DFT results

half-Heusler TiPtGe (F-43m) | hybrid DFT (HSE06) | calculated direct gap E_g^dir: 2.57 eV
Be₈Se₃S₅ (P3m1) | hybrid DFT (HSE06) | calculated direct gap E_g^dir: 4.85 eV | calculated band gap with SOC: 3.65 eV | density ρ: 3.17 g/cc | energy relative to competing phases: 24 meV per atom
NaAg₂Mg₂Ga₃S₈ (P2) | hybrid DFT (HSE06) | calculated direct gap E_g^dir: 2.85 eV | calculated band gap with SOC: 2.76 eV | density ρ: 3.50 g/cc | energy relative to competing phases: 20 meV per atom
Sr₂PbBi₂Si₃O₁₂ (P-1) | hybrid DFT (HSE06) | calculated direct gap E_g^dir: 4.07 eV
VSbO5 (P212121) | r²SCAN+U+rVV10 | calculated direct gap E_g^dir: 2.78 eV
GdTaO₄ (P2/c) | hybrid DFT (HSE06) | calculated direct gap E_g^dir: 6.08 eV | calculated band gap with SOC: 5.63 eV
MgCdSn2As4 (I-4) | HSEsol | calculated direct gap E_g^dir: 0.82 eV | calculated band gap with SOC: 0.73 eV | density ρ: 5.14 g/cc | energy relative to competing phases: 0 meV per atom
NaSn2I3Br2 (Cmcm) | hybrid DFT (HSE06) | calculated direct gap E_g^dir: 1.90 eV
LiCuTa₂S₄ (P2₁/m) | DFT (r2SCAN) | calculated direct gap E_g^dir: 1.01 eV
NdCuS₂ (P2₁/c) | hybrid DFT (HSE06) (remark: 4f levels left out) | calculated direct gap E_g^dir: 2.07 eV
Cs₂LiSbBr₆ (Fm-3m) | hybrid DFT (HSE06) | calculated direct gap E_g^dir: 3.46 eV | calculated band gap with SOC: 2.91 eV
LiGa₂Al₃O₈ (P4₃32) | hybrid DFT (HSE06) | calculated direct gap E_g^dir: 5.94 eV | calculated band gap with SOC: 5.91 eV
FeZr4Ru3Te4 (P-43m) | hybrid DFT (HSE06) | calculated direct gap E_g^dir: 2.08 eV | calculated band gap with SOC: 1.68 eV
Cu₂MoO₄ (R-3) | r²SCAN+U | calculated direct gap E_g^dir: 1.47 eV
Sm2Ge2O7 (Fd-3m) | hybrid DFT (HSE06) (remark: 4f levels left out) | calculated direct gap E_g^dir: 4.84 eV | calculated band gap with SOC: 4.66 eV
CaBiZnVO₆ (Ama2) | hybrid DFT (HSE06) | calculated direct gap E_g^dir: 4.29 eV